DFT results

formula & symmetry & system & method & calculated E_gap [eV] \\
\hline
Al4NiPtRu2 & P4/mmm, No. 123 & using the Co2PtNiAl4 cell parameters & revPBE & 0.00 \\
ScTe & P6_3mc, No. 186 & - & DFT (PBEsol) & 0.00 \\
AuNi2 & I4/mmm, No. 139 & collinear AFM, moments changing sign from one (100) plane to the next & DFT (PBEsol) & 0.00 \\
Hf8C3N3 & C2/m & -2% biaxial strain in the (001) plane & DFT (PBEsol) & 0.00 \\
SSeTi & - & two-dimensional (2D) nanosheet, using the HfSSe cell parameters & DFT (PBE) & 0.25 \\
InScSn & F-43m, No. 216 & using the ScAuSn cell parameters & DFT (PBE) & 0.00 \\
Sc2Ge2Te5 & P-3m1 & - & vdW-DF-cx & 0.65 \\
LaMnSi2 & Cmcm, No. 63 & +3.6% biaxial strain parallel to (100) & DFT (PBE) & 0.00 \\